{"formula": "KTlReBr₆", "sg": "P3̄1c", "xc": "r²SCAN+rVV10", "valence-band hole effective mass within the ab plane [m_0]": 4.7, "m_h* along c [m_0]": 2.3}